Simulation summary

r2SCAN+rVV10 run on SnGe2As3 in C2/m finished: gap slope with pressure = -217 meV/GPa, calculated gap slope with log volume = 5.04 eV, hydrostatic bulk modulus = 23.2 GPa